Simulation summary

PBE run on monoclinic Zr₂HfCo₆Si₆ (C2/m), -0.75% uniaxial strain along [100] finished: mean atomic volume = 13.4 Å³ per atom
PBEsol+U run on SrLaZnTaO6 (F-43m) finished: mean atomic volume = 12.7 Å³ per atom
PBEsol run on orthorhombic AgKO₂ (Cmcm) finished: mean atomic volume = 18.7 Å³ per atom
r²SCAN run on Ca2BiNbO6 (Amm2) finished: mean atomic volume = 21.0 Å³ per atom
LDA run on trigonal Sn₂VS₆ (P3̄m1), at 2 GPa finished: mean atomic volume = 18.8 Å³ per atom
PET-MAD-S 1.6 (machine-learned potential) run on tetragonal Ni₂YLaSe₆ (P4/mmm) finished: mean atomic volume = 20.9 Å³ per atom
PET-OMat-S (machine-learned potential) run on rhombohedral GeSnSSe (R3m), -2% biaxial strain in the (0001) plane finished: mean atomic volume = 24.6 Å³ per atom
LDA run on TaWMoAsP2 (Cm) finished: mean atomic volume = 14.9 Å³ per atom